Formula; Case; Functional; Remark; Activation energy for long-range migration out of the deepest trap site, charge +1 [eV]
hydrogen interstitial defect in amorphous In-Ga-Mg oxide of metal composition In:Ga:Mg = 1:1:1; 154-atom supercell, sample 3; HSE06 (relaxed in HSE06); "a learned potential made the glass; the activation energy is too high, to judge by measurements on In-Ga-Zn oxides"; 1.50